| crystal | case | functional | remark | E_seg(9→1), top layer, negative = favourable [eV] | second-layer (first subsurface layer) segregation energy, referenced to the ninth layer, negative if favourable [eV] | layer-9-to-layer-3 segregation energy, inter-row position, negative values favour segregation [eV] | E_seg(9→3), site below a dimer row, negative = favourable [eV] | segregation energy from the ninth to the fourth atomic layer (between the dimer rows), negative if favourable [eV] | segregation energy from the ninth to the fourth atomic layer (under a dimer row), negative if favourable [eV] |
|---|---|---|---|---|---|---|---|---|---|
| bromine-covered silicon (001) 2×1 surface | neutral Bi atom on Si's site, 2.36 nm² cell | RPBE//r2SCAN+rVV10 | r2SCAN+rVV10 missed its lab check | -0.68 | -0.20 | -0.14 | 0.06 | -0.18 | 0.10 |